DFT results

With rSCAN, we obtain for Ga2AlP3 [I-4m2] a harmonic average of the effective mass of holes over crystal directions of 0.272 m_e.

With optB88-vdW, we obtain for BaMg2P2 [P-3m1] (+2.25% biaxial strain in the (0001) plane, other dimensions held) a harmonic average of the effective mass of holes over crystal directions of 0.358 m_e, an E_strain of 9.122 meV/atom and an average in-plane stress (tensile positive) of 2.597 GPa.

Calculations on GeSiO4 [P63] (at 12 GPa) with DFT-PBEsol yield a harmonic average of the effective mass of holes over crystal directions of 1.874 m_e.

With DFT-PBE, we obtain for scheelite-type NaLaW2O8 [I-4] (under uniaxial strain of +3% in the [001] direction) a harmonic average of the effective mass of holes over crystal directions of 2.604 m_e, an E_strain of 2.479 meV/atom and a uniaxial tensile stress (negative in compression) of 2.210 GPa.

With PBE+U, we obtain for ScCu2GaO4 [P-3m1] (remark: doubtful) a harmonic average of the effective mass of holes over crystal directions of 3.152 m_e.

With DFT-PBEsol, we obtain for GaPO4 [I-4] (+1.2% uniaxial strain along [110]) (remark: doubtful) a harmonic average of the effective mass of holes over crystal directions of 4.635 m_e.

With DFT-PBEsol, we obtain for CdZnW2O8 [P2] (uniaxially strained by +2.4% along [100], zero transverse strain) (remark: doubtful) a harmonic average of the effective mass of holes over crystal directions of 1.076 m_e and an E_strain of 3.735 meV/atom.

Calculations on Mo2SSe3 [P3m1] with PBE+D3(BJ) yield a harmonic average of the effective mass of holes over crystal directions of 0.895 m_e.

With DFT-PBEsol, we obtain for InGaZnO4 [R3m] (remark: doubtful) a harmonic average of the effective mass of holes over crystal directions of 1.007 m_e.

Calculations on KAlSiO4 [P31c] with DFT-PBEsol (remark: doubtful) yield a harmonic average of the effective mass of holes over crystal directions of 1.883 m_e.

With PBE+D3, we obtain for MgHgBr4 [P-4m2] a harmonic average of the effective mass of holes over crystal directions of 1.201 m_e.

With DFT (LDA), we obtain for K3BiCl6 [Fm-3m] a harmonic average of the effective mass of holes over crystal directions of 1.454 m_e.

With PBE+D2, we obtain for TiRuO3 [R3c] (at 7.5 GPa) a harmonic average of the effective mass of holes over crystal directions of 0.790 m_e.

Calculations on LiGaO2 [Pna21] with DFT-PBE yield a harmonic average of the effective mass of holes over crystal directions of 1.157 m_e.

With DFT-PBEsol, we obtain for Mg2Zn3O5 [R3m] (-2.25% biaxial strain in the (11-20) plane) a harmonic average of the effective mass of holes over crystal directions of 0.751 m_e, an E_strain of 8.285 meV/atom and an average in-plane stress (tensile positive) of -4.734 GPa.

With DFT-r2SCAN, we obtain for CdZn7O8 [Amm2] (cell parameters taken from MgZn7O8) a harmonic average of the effective mass of holes over crystal directions of 0.470 m_e.